| Compound | System | Method | Remark | Result |
|---|---|---|---|---|
| hydrogenated amorphous silicon carbonitride (SiCN:H) with 39% H (modelled as Si36N22C28H54) | reaction Si-N + HBr → Si-Br + H-N of one molecule with one Si-N bond, at one 1.77 Å bond picked for a low transition state, with the attacked Si bonded to 1 H, 1 N and 2 C, and the leaving N to 1 H and 2 Si at angles of 114° and 121° to the bond | transition-state theory on r2SCAN+rVV10 | not checked against measurements; the glass is a bond-switching model; may be several orders of magnitude too high; the highest of 2 saddles; no tunnelling or back reaction | log10 rate coefficient (s⁻¹, molecule already at the bond, 25 °C) 5.7; log₁₀ k_eff (effective rate per bond in s⁻¹, equilibrium with 1 bar gas, 25 °C) 5.5 |
| RuCp2 adsorbed on Ru(0001) precovered with 1.3 (Cp) per nm² | surface cell area 1.59 nm² | RPBE//rev-vdW-DF2 | the same calculation in rev-vdW-DF2 missed its lab check on clean surfaces | E_ad (negative = bound) 0.32 eV |
| wurtzite ZnS with Mg on 8.33% of the cation sites | stress-free, one quasi-random Zn44Mg4S48 cell, single domain | HSE06 | not checked against measurements | stress-form piezoelectric constant (e33) 0.20 C m⁻²; stress-form piezoelectric constant (e31) -0.14 C m⁻²; stress-form piezoelectric constant (e15) -0.11 C m⁻²; e31,eff of a substrate-clamped thin film -0.21 C m⁻² |
| Li–Ti pair (neutral atoms, isolated) | lowest-energy state found, separate α and β spatial orbitals | scalar-relativistic r2SCAN | - | ⟨S²⟩ value at R = 1.3 Å 3.79; ⟨S²⟩ value at R = 1.4 Å 3.80; ⟨S²⟩ value at R = 1.5 Å 3.80; ⟨S²⟩ value at R = 1.6 Å 3.81; ⟨S²⟩ value at R = 1.8 Å 3.85; ⟨S²⟩ value at R = 2 Å 3.86 |